At the HSE06 level, a nearest-neighbor Zr_Hf–Si_Hf pair in m-HfO2 (remark: some electrons of Si_Hf–Zr_Hf(-2) may be the host's own; some electrons of Si_Hf(-2) may be the host's own) shows a binding energy for n-type limit, EF = Ec (energy released on pairing) of -0.07 eV.